{"formula": "cubic MgZn3Se4", "sg": "P-43m", "case": "yttrium-for-magnesium substitution (YMg), atomically ordered alloy", "xc": "r2SCAN meta-GGA", "Bader charge of the Y atom in charge state +1 [e]": 1.95}
{"formula": "anatase (titanium dioxide)", "case": "yttrium-for-titanium substitution (YTi)", "xc": "r2SCAN meta-GGA", "Bader charge of the Y atom in charge state +2 [e]": 2.25, "Bader charge of the Y atom in charge state +1 [e]": 2.26}